Computed values

compound, system, functional, remark, result
oxygen vacancy (V_O) close to the interface between amorphous La2O3 and amorphous HfO2, "a-La2O3 side, 0.5 Å from interface 1, local coordination 1 Hf + 3 La, Fermi level at the valence band maximum of a-La2O3, O2 molecule reference", HISS, one site in one model; a lower structure may be missing; not checked against measurements, formation energy of the defect with charge q = +2 -1.28 eV
NH2 on MeCp-covered Rh(211) (MeCp coverage 1.7 nm⁻²), cell cross-section 1.78 nm^2, RPBE//rev-vdW-DF2, the same calculation in rev-vdW-DF2 missed its lab check on clean surfaces; the layer has a lower arrangement that the search missed, formation energy relative to NH3(g) and H2(g) -0.48 eV
"H* on Si-terminated IrSi(011), axes b < a < c, pre-covered by 4.4 PF3*/nm²", cell cross-section 1.57 nm^2, RPBE//rev-vdW-DF2, the same calculation in rev-vdW-DF2 missed its lab check on clean surfaces, formation energy relative to H2(g) -0.18 eV; ΔE_ads relative to the clean surface (positive = weaker adsorption) 0.06 eV
SiH3SiHSiH3 adsorbed on Si-terminated tetragonal MoSi2(112) precovered with 14.5 F per nm², 1.24 nm² cell, rev-vdW-DF2, "this method missed its lab check on clean surfaces; the surface itself rearranges; the layer rearranges into a higher form than its reference, and a lower one may exist; the layer has a lower arrangement that the search missed; may include a further rebuilding of the surface", formation energy relative to SiH4(g) and H2(g) 0.26 eV; ΔE_ads relative to the clean surface (positive = weaker adsorption) 1.34 eV